DFT results

Q: What does GGA-PBEsol give for Nb₂TiSr₂Tl₂O₁₀ (No. 139)?
A: The formation energy from the elements is -2.62 eV atom⁻¹.

Task: estimate the r²SCAN result for Pt₃Y₂Pr₃ (No. 193).
Answer: average volume per atom 25.8 Å³/atom

Q: What does GGA-PBEsol give for the RuNi₂Ta (221) surface (No. 123) (spin-paired calculation)?
A: The surface energy σ is 2.98 J m⁻².

Task: estimate the r²SCAN result for Tl (Fm-3m).
Answer: total magnetic moment per atom 0.00 μ_B/atom

Task: estimate the r²SCAN result for TaGeAs (No. 12).
Answer: ρ_calc 9.93 g/cc, energy relative to the most stable decomposition products 135 meV atom⁻¹, cohesive energy Ec 5.19 eV atom⁻¹ and electronic density of states at the Fermi level N(EF) 0.28 per eV per atom

Q: What does GGA-PBEsol give for TaNb2Au (P4/nmm)?
A: The modulus of elasticity in shear is 52 GPa and the Young modulus is 144 GPa.

Q: What does r²SCAN give for ordered W₁.₅Mo₁.₅C₂ (No. 185) (spin-paired calculation)?
A: The average volume per atom is 11.7 Å³/atom.

Task: estimate the r2SCAN+rVV10 result for RuAsTe (No. 14).
Answer: total magnetic moment per atom 0.00 μ_B/atom